Computed values

Task: estimate the r2SCAN result for a C dangling bond (backed by three Si, a C adatom over a second-layer C) with added H near the interface of SiO2 on the polar faces of 4H-SiC (model 2) (depth 0.4 Å in a-SiO2 from interface 1, on Si-face 4H-SiC (0001)) (remark: one site in one model; this method missed its lab check).
Answer: C–H bond length in charge state 0 1.085 Å, harmonic C–H stretching wavenumber in charge state 0 3162 cm^-1, C-H stretch wavenumber with anharmonic correction, charge 0 3047 cm^-1, C-D stretch frequency in the harmonic approximation, charge state 0 2322 cm^-1 and anharmonic C-D stretch wavenumber at charge state 0 2259 cm^-1